## L12 TiAl$_{3}$, +1.5% biaxial strain parallel to (001), zero out-of-plane strain
DFT (PBEsol) results
reflectivity R(λ = 589 nm): 51.45 %
n(589 nm): 3.198
k (589 nm): 2.954
n(193 nm): 0.617
k (193 nm): 2.953

## K2NaLaF6 in I4/m, -0.75% biaxial strain in the (001) plane
SevenNet-l3i5 (machine-learned potential) results
elastic strain energy: 0.330 meV atom⁻¹
mean in-plane stress σ$_{∥}$ (positive = tensile): -0.376 GPa